DFT results

[PBEsol on r²SCAN+rVV10 geometries] perovskite BaTiO3 with 1 substitutional Mg_Ti and 1 V_O in 8 formula units, lowest arrangement found, stress-free, space group Cm, pseudocubic axes a ≤ b ≤ c (remark: not checked against measurements): a-axis Born effective charge averaged over the Ba atoms = 2.69 e, mean Born charge of barium in the b direction = 2.69 e, mean barium Born dynamical charge along c = 2.91 e, a-axis Born effective charge averaged over the Ti atoms = 6.20 e, mean Born charge of titanium in the b direction = 6.20 e, mean titanium Born dynamical charge along c = 5.41 e